{"formula": "e + PtCl → Pt+ + Cl- + e (ion-pair production, gas phase)", "xc": "ωB97M-V//ωB97X-D3(BJ)", "remark": "not checked against measurements", "thermochemical threshold energy at 0 K [eV]": 8.48}